Computed values

When a (100)-oriented film of AlCaCu (approximately 14 Å thick, indexed in the ordered unit cell, with Pt on the outermost Cu sites) is calculated with r2SCAN (remark: doubtful), the density of states within about 0.2 eV of the Fermi level is 0.513 states/eV per atom.